Computed values

Calculations on an O atom (bonded to 1 In, 1 Ga and 1 Zn; 2.89 Å from the defect) at an O vacancy (charge +2; the missing O was bonded to 1 In, 1 Ga and 1 Zn; nearest metals In at 2.2 Å, Ga at 2.4 Å, Zn at 2.7 Å, Zn at 2.8 Å and In at 3.2 Å) in amorphous InGaZnO4 with HSE06 on r2SCAN geometries (remark: such values missed their lab check; a learned potential made the glass) yield a quadrupole coupling C_Q of ¹⁷O of 4.06 MHz.